{"compound": "tetragonal SnSi2", "space_group": "I-4m2, No. 119", "method": "WC", "theoretical smallest valence-to-conduction band gap at the same k-point [eV]": 0.254}
{"compound": "rock-salt TiN", "space_group": "Fm-3m", "method": "GFN1-xTB (tight binding)", "GH [GPa]": 101.3, "aggregate Young's modulus Y (VRH) [GPa]": 265.6, "elastic stiffness coefficient c11 [GPa]": 369.1, "elastic stiffness coefficient c12 [GPa]": 167.2, "elastic stiffness coefficient c44 [GPa]": 101.5, "observed": "shear modulus = 173 GPa (Brillouin scattering), Young's modulus = 340 GPa, C11 = 625 GPa (cubic), C12 = 165 GPa (cubic), C44 = 163 GPa (cubic)"}